| formula | space group | case | functional | remark | result |
|---|---|---|---|---|---|
| vacuum-separated Hf0.5Zr0.5O2 (111) slab containing 5 cation layers and constructed from the monoclinic structure (space group P21/c) | - | alternating Hf/Zr layers, NH substituted for O at 4 site(s) per 49 Å² cell on each side | one-shot HSE06 on r2SCAN+rVV10 orbitals and geometries | not checked against measurements | surface energy (mean of both faces, relative to the crystal and free NH3 and H2O at 0 K) 2.65 J/m²; relative energy ΔE with the bulk m-phase (P21/c) and isolated NH3 and H2O at 0 K as reference states 809.9 meV per cation; ΔE_rxn of the bare slab with NH3, evolving H2O, per O exchanged for NH (negative if exothermic) 1.036 eV |
| IrSi | Pnma, no. 62 | (102) surface, outer planes as cut: Si/Ir/Si/Si at depths of 0.0/0.3/0.4/0.7 Å, axes: 5.6 × 3.3 × 6.3 Å | r2SCAN+rVV10//rev-vdW-DF2 | not checked against measurements | surface energy (at mid-range chemical potentials) 2.62 J/m² |
| free-standing (110)-cut membrane of rutile-structured TiO2 (P42/mnm) comprising 4 cationic layers | - | 5 adsorbed H2O per face in a 2×1 cell (38 Å²) | PBEsol on r2SCAN+rVV10 geometries | the same calculation in r2SCAN+rVV10 missed its lab check | surface energy (mean of both faces, relative to the crystal and free H2O at 0 K) -1.06 J/m²; reaction energy per H2O taken up by the bare film (negative if exothermic) -0.757 eV |
| free-standing α-Al2O3(10-10) slab (corundum, R-3c) with 9 cation layers | - | Miller indices referred to a 4.8 × 4.8 × 13.0 Å cell, clean surface | PBEsol on r2SCAN+rVV10 geometries | not checked against measurements | surface energy (mean of both faces) 2.30 J/m²; energy relative to the bulk α (corundum, R-3c) phase 490.7 meV per cation; abs(E_vac(top face) − E_vac(bottom face)) 0.00 eV |
| isolated slab with 6 metal-atom layers built from bulk antipolar Pbca ZrO2 in the (100) orientation | - | -3% biaxially strained bare slab, indexed to a 10.1 × 5.3 × 5.1 Å cell | r2SCAN+rVV10 | not checked against measurements | surface energy (mean of both faces, relative to the equally strained crystal) 2.19 J/m²; E − E_bulk(monoclinic P21/c, unstrained) 673.3 meV per cation; energy of the bulk counterpart under the same strain above the strain-free bulk P21/c phase 100.7 meV per cation; abs(E_vac(top face) − E_vac(bottom face)) 0.01 eV |
| CoSi2 | - | (223) surface, structure: fluorite (C1), reconstruction: none, vicinal to: (111), terrace termination: full Si-Co-Si layer, edge termination: second lowest in PBEsol energy at mid-range μ, least coordinated atom: Si (CN 5), composition: stoichiometric | r2SCAN+rVV10 on rescaled PBEsol geometries | not checked against measurements | surface energy 2.25 J/m² |
| unsupported 8-cation-layer (110) slab cleaved from ferroelectric o-HfO2 (Pca21) | - | polar axis ∥ c, double-sided NH3 adsorption at 3 per 36 Å² per face | r2SCAN+rVV10 | not checked against measurements | surface energy (mean of both faces, relative to the crystal and free NH3 at 0 K) 0.34 J/m²; relative energy ΔE taking the bulk m-phase (P21/c) and isolated NH3 at 0 K as zero 140.6 meV per cation; total energy of the corresponding bulk phase relative to the bulk m-phase (P21/c) 44.8 meV per cation; reaction energy per NH3 taken up by the bare film (negative if exothermic) -1.318 eV |
| Mo3Si | Pm-3n | (111) surface, outer planes as cut: Si/Mo3/Si/Mo3 at depths of 0.0/0.7/1.4/2.1 Å | optB88-vdW//rev-vdW-DF2 | not checked against measurements | surface energy (at mid-range chemical potentials) 2.77 J/m² |